Formula  Symmetry  Theory  Remark  Energy of mixing from CdTe and HgTe in the F-43m structure [meV/atom]
cubic ordered Cd$_{0.25}$Hg$_{0.75}$Te  P-43m, no. 215  DFT-HSE06  doubtful: it includes the strain energy of another functional's geometry  6.131